Computed values

When Sr5Te2S2Se (C2/m) is calculated with HSE06 (remark: doubtful: it includes the strain energy of another functional's geometry), the mixing energy relative to Sr5S4Se and Sr5Te4Se in the C2/m structure is 33.16 meV atom⁻¹.